Task: estimate the SCAN result for a two-dimensional crystal of MoTe₂.
Answer: ionization energy 4.99 eV